Ga3Y7N2 in #10, Cd_Ga center (16-fold site), 1 in every 6 substituted
functional: r2SCAN+D3(BJ)-ATM+SOC
electronic DOS in a window of about ±0.4 eV centered on the Fermi energy: 0.473 states/eV per atom

Sr2Pd2Si3Ge3 in C2
functional: LDA
electronic DOS in a window of about ±0.4 eV centered on the Fermi energy: 0.346 states/eV per atom

Ni5Co3 in #25, neutral V_Ni center (site 2 of 5), 32-atom host supercell
functional: r2SCAN+rVV10
electronic DOS in a window of about ±0.4 eV centered on the Fermi energy: 0.998 states/eV per atom
spin polarisation near the Fermi level: -72.56 %
net spin magnetization integrated over the cell: 36.43 μ_B
largest atomic spin magnetic moment: 1.987 μ_B

Ga3InZn4Ag4 in #156
functional: r2SCAN
electronic DOS in a window of about ±0.4 eV centered on the Fermi energy: 0.322 states/eV per atom
highest phonon frequency at q = 0 for the cell used in the calculation: 186.5 cm⁻¹

La2Pd2Au3 in C2/m
functional: vdW-DF2
electronic DOS in a window of about ±0.4 eV centered on the Fermi energy: 0.493 states/eV per atom

CrTiLiNaSe4 in #10
functional: MS0
electronic DOS in a window of about ±0.4 eV centered on the Fermi energy: 0.288 states/eV per atom
spin polarisation near the Fermi level: 99.76 %
largest atomic spin magnetic moment: 3.069 μ_B

TiRhZn in Cmcm
functional: PBEsol
electronic DOS in a window of about ±0.4 eV centered on the Fermi energy: 0.608 states/eV per atom

Ga2AlIr2La2 in #8
functional: r2SCAN
electronic DOS in a window of about ±0.4 eV centered on the Fermi energy: 0.555 states/eV per atom
Voigt–Reuss–Hill shear modulus: 38.75 GPa
Young's modulus (Voigt–Reuss–Hill average): 103.6 GPa
enthalpy of mixing ΔH_mix from the C2/m end members La2Ir2Al3 and La2Ir2Ga3: 4.106 meV atom⁻¹
Poisson's ratio (Voigt–Reuss–Hill average): 0.337
longitudinal sound speed in the polycrystalline material: 4.078 km s⁻¹

AuZr2C in #194
functional: r2SCAN+rVV10
electronic DOS in a window of about ±0.4 eV centered on the Fermi energy: 0.663 states/eV per atom

Ru2Ba3NaO9 in #164, Sr_Ba center (site 1 of 2), 1 in every 6 substituted
functional: HSE06
electronic DOS in a window of about ±0.4 eV centered on the Fermi energy: 0.419 states/eV per atom

AlCo2Mn in #225, Ru_Co center, 1 in every 16 substituted
functional: PBEsol
electronic DOS in a window of about ±0.4 eV centered on the Fermi energy: 0.697 states/eV per atom
spin polarisation near the Fermi level: 67.99 %
net spin magnetization integrated over the cell: 31.11 μ_B
largest atomic spin magnetic moment: 2.610 μ_B

In3Ni3Mg2 in #193
functional: r2SCAN
electronic DOS in a window of about ±0.4 eV centered on the Fermi energy: 0.365 states/eV per atom

Sn3InAg12 in #123, neutral V_Ag center (site 4 of 5), 32-atom host supercell
functional: MS-PBEl
electronic DOS in a window of about ±0.4 eV centered on the Fermi energy: 0.329 states/eV per atom

Ni3Co5Si4 in #6, Sb_Si center (site 4 of 4), 1 in every 8 substituted
functional: r2SCAN
electronic DOS in a window of about ±0.4 eV centered on the Fermi energy: 0.760 states/eV per atom

InCuBi in F-43m
functional: r2SCAN
remark: doubtful
electronic DOS in a window of about ±0.4 eV centered on the Fermi energy: 0.504 states/eV per atom

BiAu2AgCa4 in #166
functional: vdW-DF-cx
electronic DOS in a window of about ±0.4 eV centered on the Fermi energy: 0.509 states/eV per atom
enthalpy of mixing ΔH_mix from the R-3m end members Ca4Ag3Bi and Ca4Au3Bi: 0.060 meV atom⁻¹

Zr2AuZn in I4/mmm
functional: PBEsol
electronic DOS in a window of about ±0.4 eV centered on the Fermi energy: 0.912 states/eV per atom

Ni2Pt2GeSi in #99, Pd_Ni center, 1 in every 8 substituted
functional: PBEsol
electronic DOS in a window of about ±0.4 eV centered on the Fermi energy: 0.215 states/eV per atom

Al3AuY3Ge2 in #157, Hf_Y center, 1 in every 9 substituted
functional: PBEsol
electronic DOS in a window of about ±0.4 eV centered on the Fermi energy: 0.473 states/eV per atom

4H-Ag in P63/mmc
functional: AM05
electronic DOS in a window of about ±0.4 eV centered on the Fermi energy: 0.283 states/eV per atom

AuCuAl in Ama2, Pd substituting for Au, 1 in 12
functional: LDA
electronic DOS in a window of about ±0.4 eV centered on the Fermi energy: 0.258 states/eV per atom

TiPt8 in I4/mmm
functional: MS-PBEl
electronic DOS in a window of about ±0.4 eV centered on the Fermi energy: 0.827 states/eV per atom

ZrTiMoPd in F-43m, neutral Mo vacancy, 32-atom cell
functional: HSE06
electronic DOS in a window of about ±0.4 eV centered on the Fermi energy: 0.509 states/eV per atom

SnZnSc in #62, neutral V_Sn center, 24-atom host supercell
functional: r2SCAN+SOC
electronic DOS in a window of about ±0.4 eV centered on the Fermi energy: 0.515 states/eV per atom

Pt2La3Ca in #26
functional: rMS-RPBEl
electronic DOS in a window of about ±0.4 eV centered on the Fermi energy: 0.939 states/eV per atom

tetragonal Mo5Si3 in #140
functional: OFR2
electronic DOS in a window of about ±0.4 eV centered on the Fermi energy: 0.651 states/eV per atom

TaMo2RuGe8 in Pm, neutral Ge vacancy (site 6 of 8), 24-atom cell
functional: HSE06
electronic DOS in a window of about ±0.4 eV centered on the Fermi energy: 0.302 states/eV per atom

Al3Ga8 in #12, neutral Ga_i center, 44-atom host supercell
functional: HSE06
electronic DOS in a window of about ±0.4 eV centered on the Fermi energy: 0.344 states/eV per atom

Fe6MnGe6 in #191
functional: PBEsol
electronic DOS in a window of about ±0.4 eV centered on the Fermi energy: 0.873 states/eV per atom
spin polarisation near the Fermi level: -49.60 %
Voigt–Reuss–Hill shear modulus: 81.80 GPa
Young's modulus (Voigt–Reuss–Hill average): 212.7 GPa
C11: 295.4 GPa
C12: 130.2 GPa

FeMn3Si4 in #146, neutral V_Si center (next to 1 Fe, 6 Mn and 6 Si), 32-atom host supercell
functional: PBEsol
electronic DOS in a window of about ±0.4 eV centered on the Fermi energy: 0.874 states/eV per atom
spin polarisation near the Fermi level: -21.89 %
net spin magnetization integrated over the cell: 11.37 μ_B
largest atomic spin magnetic moment: 1.258 μ_B

Pt3SnZrSe10 in #156, As_Se center (site 7 of 10), 1 in every 30 substituted
functional: r2SCAN+rVV10
electronic DOS in a window of about ±0.4 eV centered on the Fermi energy: 0.160 states/eV per atom

CuSr2Ba2 in #123
functional: vdW-DF3-opt1
electronic DOS in a window of about ±0.4 eV centered on the Fermi energy: 1.127 states/eV per atom